{"formula": "MgNi2Al", "sg": "#123", "xc": "HSE06 hybrid DFT", "Debye temperature from elastic constants [K]": 451.8}